## Cs2BiPaO6 [Fm-3m]
DFT (r2SCAN) results
E_f: -2.25 eV atom⁻¹

## InCl [P6_3/mmc]
DFT-PBE results
E_f: -0.81 eV atom⁻¹
measured: InCl (P213): formation enthalpy = -186 kJ/mol (298 K)

## AlKH4 [I4_1/amd]
hybrid DFT (HSE06) results
calculated band gap Eg: 5.34 eV

## TiAsSe [P4/nmm]
r²SCAN+rVV10 results
remark: the magnetic order is undecided
net magnetic moment μ: 0.11 μ_B/atom

## GdLa2O4Cl [P4/mmm]
r²SCAN+rVV10 results
atomic volume: 18.2 A^3/atom

## BaSiB2O6 [P3_2]
DFT (r2SCAN) results
atomic volume: 10.7 A^3/atom

## HoLi3O3 [R-3c]
DFT (r2SCAN) results
crystallographic density Dx: 5.43 g cm⁻³

## AlErO3 [Cmcm]
hybrid DFT (HSE06) results
remark: 4f levels left out
calculated smallest direct band-gap energy Eg,dir: 5.28 eV

## Mg2ScCr3S8 [R-3m]
DFT (r2SCAN) results
calculated band gap Eg: 1.87 eV

## VP2O7 [P2_1]
DFT (r2SCAN) results
calculated band gap Eg: 0.60 eV

## HfCl2 [Pnma]
DFT-PBE results
E_f: -1.51 eV atom⁻¹

## Li3P7 [R3m]
DFT (r2SCAN) results
net magnetic moment μ: 0.00 μ_B/atom

## α-VO5S
r²SCAN+U+rVV10 results
remark: the magnetic order is undecided
maximum atomic magnetic moment μ_max: 0.73 μ_B
net magnetization: 0.15 T
min(E_non-FM) − EFM: 0.0 meV per magnetic atom

## BeEuSi [I4_1md]
DFT (r2SCAN) results
crystallographic density Dx: 5.42 g cm⁻³
cohesive energy: 3.95 eV atom⁻¹
total DOS at the Fermi energy: 0.90 per eV per atom

## CaLiSi [Immm]
DFT (r2SCAN) results
crystallographic density Dx: 1.93 g cm⁻³
energy above the convex hull of competing phases: 160 meV per atom
cohesive energy: 3.08 eV atom⁻¹
total DOS at the Fermi energy: 0.40 per eV per atom

## CdPt2Sr [Cmcm]
DFT-PBE results
atomic volume: 22.4 A^3/atom

## SnK2Te5 [I4/mcm]
DFT (r2SCAN) results
atomic volume: 41.7 A^3/atom

## Na7AsTe2 [I4/mmm]
DFT (r2SCAN) results
atomic volume: 28.1 A^3/atom

## CrCaF5 [C2/c]
r²SCAN+rVV10 results
crystallographic density Dx: 3.18 g cm⁻³
energy above the convex hull of competing phases: 20 meV per atom
cohesive energy: 5.09 eV atom⁻¹

## Rh2O3 [C2/m]
DFT (r2SCAN) results
net magnetic moment μ: 0.00 μ_B/atom

## Tl2O [R-3m]
r²SCAN+rVV10 results
crystallographic density Dx: 10.36 g cm⁻³
energy above the convex hull of competing phases: -82 meV per atom
cohesive energy: 3.20 eV atom⁻¹
measured: density = 10.36 g/cm³ (rhombohedral), cohesive energy = 2.69 eV per atom (heats of formation)

## Al3Pt2RuTh3 [P-62m]
DFT (r2SCAN) results
crystallographic density Dx: 11.12 g cm⁻³
energy above the convex hull of competing phases: 1 meV per atom
cohesive energy: 6.13 eV atom⁻¹
total DOS at the Fermi energy: 0.64 per eV per atom

## FeAg2F6 [P2_1]
r²SCAN+U results
crystallographic density Dx: 4.80 g cm⁻³
energy above the convex hull of competing phases: 37 meV per atom
total DOS at the Fermi energy: 0.31 per eV per atom

## sulvanite NbCu3S4
DFT (r2SCAN) results
energy to release solid elemental sulfur: 0.85 eV per S atom
weight loss as sulfur in the first decomposition step: 15.6 %